Computed values

anatase-type zirconium dioxide by PBE → calculated largest Eg near the Fermi energy 3.961 eV, calculated ε(lowest unoccupied) − ε(highest occupied) 3.961 eV [measured: ZrO2 (phase not stated): band gap 6.0 eV (298 K)]
ordered KCl₀.₅Br₀.₅ (#166), selenium dopant on a chlorine site (SeCl), 1-in-7 replacement by LAK → total spin moment per cell 1 μB, largest atomic spin magnetic moment 0.526 μB
Nb-Co-Sn-Pb compound Nb₄Co₄Sn₃Pb (#215) by PBEsol → bulk modulus 170 GPa
Ge3N4 (I-43d) by PBEsol → calculated largest Eg near the Fermi energy 1.846 eV, calculated ε(lowest unoccupied) − ε(highest occupied) 1.846 eV
PbZnS₂ (lead zinc sulfide) (#8) by PET-OMAD-S (machine-learned potential) → formation energy -0.48 eV atom⁻¹
ordered Ta₀.₅Nb₀.₅N (#156), molybdenum dopant on a tantalum site (MoTa) (site 3 of 3), Mo doping level: 11.1% by r2SCAN → a-axis length 2.956 angstrom, length of lattice vector c 16.84 angstrom, ⟨d⟩ from the doped site to its 6 NNs 2.198 angstrom, per-atom volume change ΔV/V0 -0.278 %
chalcopyrite copper indium diselenide, cadmium dopant on an indium site (CdIn), Cd doping level: 25% by mBJ → calculated largest Eg near the Fermi energy 0.667 eV, calculated ε(lowest unoccupied) − ε(highest occupied) 0.000 eV [measured: undoped CuInSe2 (chalcopyrite, I-42d): band gap 0.98 eV]
Co-Fe compound CoFe (#65), (010)-oriented surface, d_slab = 8.0 Å by PBE (remark: doubtful: it includes the strain energy of another functional's geometry) → specific surface energy 2.89 J/m^2
ordered W₀.₅Mo₀.₅GeSi (#99), gallium dopant on a germanium site (GaGe) (next to 1 Mo, 5 Si and 4 W), Ga doping level: 25% by PBEsol → a-axis length 3.241 angstrom, length of lattice vector c 8.080 angstrom, ⟨d⟩ from the doped site to its 10 NNs 2.675 angstrom, per-atom volume change ΔV/V0 0.204 %
ordered Be₅Zn₀.₅Cd₀.₅O₆ (#1) by HSE06@PBE → calculated VBM–CBM gap 5.03 eV
SnSiGe4N8 (C2/m) by RPBE (remark: doubtful: it includes the strain energy of another functional's geometry) → mixing energy relative to SnGe₂N₄ and SiGe₂N₄ in the Imma structure 30.82 meV/atom
GeSb₂Te₄ (GST124) (#166), bismuth dopant on a germanium site (BiGe), 1-in-4 replacement by rev-vdW-DF2 (remark: doubtful: it includes the strain energy of another functional's geometry) → substitution energy -0.31 eV